Computed values

We ran r2SCAN+rVV10 on La4SiSbS2 (P2/m) and found that its field gradient Vzz (Si) is 0.28 ×10²¹ V/m², its field gradient's asymmetry (Si) is 0.49, its field gradient Vzz (Sb) is 2.19 ×10²¹ V/m², its field gradient's asymmetry (Sb) is 0.77, its quadrupole coupling size (Sb) is 28.8 MHz and its highest NQR line (Sb) is 7.90 MHz.
We ran r2SCAN+rVV10 on triclinic AuIBr (P$\bar{1}$, No. 2) and found that its mean Bader charge (Au) is 0.26 e, its mean Bader charge (I) is 0.04 e and its mean Bader charge (Br) is -0.30 e.
We ran r2SCAN+rVV10 on cubic cesium rubidium aluminum chloride (Cs$_2$RbAlCl$_6$) (Fm$\bar{3}$m, No. 225) and found that its calculated band gap is 5.52 eV.
We ran HSE06 hybrid DFT on TbY4N5 (I4/mmm) (remark: 4f levels left out) and found that its calculated band gap is 1.02 eV.
We ran r2SCAN+U+rVV10 on triclinic cesium silver molybdenum chloride (CsAg$_2$MoCl$_8$) (P$\bar{1}$, No. 2) and found that its field gradient Vzz (Mo) is -9.02 ×10²¹ V/m², its field gradient's asymmetry (Mo) is 0.36, its quadrupole coupling size (Mo) is 4.80 MHz and its highest NQR line (Mo) is 1.41 MHz.
We ran r2SCAN meta-GGA on tetragonal Mg$_2$IrIn intermetallic (I$\bar{4}$m2, No. 119) and found that its plasma frequency is 5.17 eV, its rms Fermi velocity is 7.25 ×10⁵ m/s, its resistivity times mean free path is 13.7 ×10⁻¹⁶ Ω m², its lowest plasma frequency is 4.45 eV, its highest plasma frequency is 5.49 eV and its resistivity times mean free path along best axis is 12.7 ×10⁻¹⁶ Ω m².
We ran HSE06 hybrid DFT on Ba4PuNb3O12 (Im-3m) and found that its calculated band gap is 0.00 eV.
When triclinic C$_{16}$H$_{22}$ORu (P$\bar{1}$, No. 2) is calculated with r2SCAN+rVV10, the electrons per atom (filled shells, Ru 4d) is 6.8, the band centre from the valence band top (filled shells, Ru 4d) is -1.65 eV, the electrons per atom (filled shells, H 1s) is 0.7, the band centre from the valence band top (filled shells, H 1s) is -5.54 eV, the electrons per atom (filled shells, C 2p) is 2.9 and the band centre from the valence band top (filled shells, C 2p) is -5.00 eV.
We ran r2SCAN+U on rhombohedral copper magnesium cobalt oxide (CuMg$_2$Co$_3$O$_8$) (R3m, No. 160) (remark: One compound that might be among its lowest competing phases, Cu5Co19O32 (structure by analogy, space group R3m, with 56 atoms in its primitive cell), went uncalculated, so the energy above the hull may be too low) and found that its energy above hull is 58 meV/atom.
We ran r2SCAN+rVV10 on monoclinic IrLa$_4$AsTe$_2$ (P2/m, No. 10) and found that its electrons per atom (filled shells, La 5d) is 2.0, its electrons per atom (filled shells, La 4f) is 0.2, its band centre from the Fermi level (filled shells, La 4f) is -2.29 eV, its electrons per atom (filled shells, Ir 5d) is 8.0, its band centre from the Fermi level (filled shells, Ir 5d) is -2.69 eV and its electrons per atom (filled shells, As 4s) is 1.5.
When tetragonal TaCo$_2$Ru intermetallic (P4/mmm, No. 123) is calculated with r2SCAN meta-GGA, the plasma frequency is 5.20 eV, the rms Fermi velocity is 5.09 ×10⁵ m/s, the resistivity times mean free path is 9.71 ×10⁻¹⁶ Ω m², the lowest plasma frequency is 4.55 eV, the highest plasma frequency is 5.50 eV and the resistivity times mean free path along best axis is 8.57 ×10⁻¹⁶ Ω m².
We ran r2SCAN+U on Bi2MnF11 (C2/c) and found that its log moment slope with log volume is -0.02 and its hydrostatic bulk modulus is 57.1 GPa.
We ran r2SCAN meta-GGA on tetragonal Ti$_2$Sc$_2$SbAs (I4mm, No. 107) and found that its elastic constant (C11) is 148 GPa, its elastic constant (C12) is 77.3 GPa, its elastic constant (C13) is 64.5 GPa, its elastic constant (C33) is 208 GPa, its elastic constant (C44) is 64.3 GPa and its elastic constant (C66) is 99.8 GPa.
We ran r2SCAN meta-GGA on tetragonal copper manganese antimonide (Cu$_2$MnSb) (P4/mmm, No. 123) and found that its mean Bader charge (Cu) is -0.13 e, its mean Bader charge (Mn) is 0.67 e and its mean Bader charge (Sb) is -0.41 e.
When orthorhombic Fe$_2$PdPt intermetallic (Cmmm, No. 65) is calculated with r2SCAN meta-GGA, the states at the Fermi level per eV per atom of its element (Fe 3d) is 0.78, the states at the Fermi level per eV per atom of its element (Pd 4d) is 0.16 and the states at the Fermi level per eV per atom of its element (Pt 5d) is 0.18.
When monoclinic C$_{14}$H$_{12}$O$_{10}$Pb$_2$S$_2$ (P2$_1$/c, No. 14) is calculated with r2SCAN+rVV10, the calculated band gap is 3.13 eV.
We ran r2SCAN+rVV10 on triclinic C$_9$H$_{14}$ClNO$_4$ (P$\bar{1}$, No. 2) and found that its bulk over shear modulus is 1.89, its longitudinal sound speed is 3.66 km/s, its transverse sound speed is 2.04 km/s, its mean sound speed is 2.27 km/s, its Debye temperature is 328 K and its minimum lattice thermal conductivity is 1.0 W/(m K).
We ran r2SCAN meta-GGA on Zr3Fe8Al (P3m1) and found that its resistivity times mean free path along worst axis is 28.6 ×10⁻¹⁶ Ω m² and its spin polarisation of current is 41 %.
When monoclinic SbP$_3$O$_9$ (Cc, No. 9) is calculated with r2SCAN meta-GGA, the elastic constant (C46) is 10.4 GPa.
We ran r2SCAN meta-GGA on tetragonal copper gallium chromium selenide (Cu$_3$Ga$_2$Cr$_{12}$Se$_{24}$) (I$\bar{4}$m2, No. 119) and found that its volume is 20.8 Å³/atom.
We ran r2SCAN meta-GGA on Ba2Au2Al6Ge3 (I4mm) and found that its energy of formation is -0.52 eV/atom.
We ran r2SCAN meta-GGA on monoclinic Sr$_3$In$_2$P$_4$O$_{16}$ (P2$_1$/c, No. 14) and found that its bulk over shear modulus is 1.24, its longitudinal sound speed is 4.68 km/s, its transverse sound speed is 2.92 km/s, its mean sound speed is 3.22 km/s, its Debye temperature is 402 K and its minimum lattice thermal conductivity is 1.0 W/(m K).
We ran r2SCAN meta-GGA on orthorhombic zirconium nickel silicide (ZrNiSi) (Pnma, No. 62) and found that its sunlight absorbed by an opaque piece is 46 %, its daylight through a 10 nm film is 24 %, its width of hyperbolic range is 0.00 eV and its mean interband ε2 from 800 to 2500 nm is 36.
When Cm2GeMoO8 (I-4) is calculated with r2SCAN meta-GGA, the electron mass (in the ab plane) is 2.7 m_e and the electron mass (along c) is 35 m_e.